DFT results

When PuLiKBr₆ in P3̄1c is calculated with HSE06, the calculated least direct gap is 2.27 eV.
When Bi₂CeCs₂S₆ in C2/m is calculated with HSE06, the calculated least direct gap is 2.03 eV, the calculated band gap with spin-orbit coupling is 1.82 eV and the calculated least direct gap with spin-orbit coupling is 1.85 eV.